DFT results

[PBEsol on r2SCAN+rVV10 geometries] slab model of the tetragonal HfO2 (001) surface (P42/nmc, free-standing, 6 cation layers), indexed on a 3.6 × 3.6 × 5.2 Å cell, with 2 × (O replaced by 2 F) on each face per 25 Å² cell (remark: not checked against measurements): relative energy of the parent bulk polymorph, referenced to bulk monoclinic P21/c = 134.8 meV per cation
[CCSD(T)//ωB97X-D3(BJ)] In(NH2)2 + NH2 dissociation channel of the isolated In(NH2)3 molecule (remark: not checked against measurements): 0 K bond dissociation energy = 3.09 eV
[rev-vdW-DF2] the reaction CH2C(C)CCHCHC(C)CCHO* → CCHCHC(C)CCHO* + CH2CC* on Ru(0001) (remark: not checked against measurements): ΔE_rxn (species adsorbed separately) = -0.25 eV
[r2SCAN+rVV10] (2×1)-reconstructed Si(100) surface with each dimer capped by one OH and one H and all OH on the same side of the row, band of the symmetric C-H stretch of CH3 bonded to N (3 modes per cell) at the reacting site after the step O-H* + Hf(NEtMe)4 → O-Hf(NEtMe)3* + HNEtMe, 1.2 nm² cell (remark: the product may have lower forms): intensity-weighted centroid of the harmonic frequencies = 2941 cm-1, band position with Morse anharmonic correction = 2807 cm-1, harmonic wavenumber ν̃ of the deuterated analogue (D instead of H) = 2110 cm-1
[RPBE//rev-vdW-DF2] reaction RhO(cod)* → Rh(cod)* + O* on Rh(111), cod: 1,5-cyclooctadiene: energy barrier for the surface reaction from the adsorbed initial state = 0.04 eV
[r2SCAN ΔSCF on r2SCAN+rVV10 geometries] bare RuAl(110) surface, C atom (bonded to 2 H and O, and to 2 Ru of the surface) of intact adsorbed HCHO, coverage 1.00 per nm² (remark: not checked against measurements): C 1s binding energy shift relative to C bonded to 2 H and O in gas-phase HCHO, with the work function of the adsorbate-free surface added = -4.32 eV, initial-state part of the C 1s shift (relative to C bonded to 2 H and O in gaseous HCHO, after adding the adsorbate-free surface's work function) = 0.42 eV, final-state (screening) part of the C 1s shift (relative to C bonded to 2 H and O in gaseous HCHO, after adding the adsorbate-free surface's work function) = -4.74 eV
[r2SCAN with semicore states] a-InGaZnO4 (cooling rate 270 K/ps), O atom (bonded to 1 In, 1 Ga and 1 Zn at 1.80 to 2.06 Å), defect-free, quenched sample 1 (remark: such values missed their lab check; a learned potential made the glass): electric quadrupole coupling constant C_Q of the O-17 nucleus = 5.12 MHz
[RPBE//rev-vdW-DF2] decomposition of surface-bound CH3OH to surface-bound CH3O and H on Mo(110) with 6.2 coadsorbed Br atoms per nm², 1.12 nm² cell (remark: any barrier to entering the layer is left out): Ea,app (from the gas-phase reactant) = 0.48 eV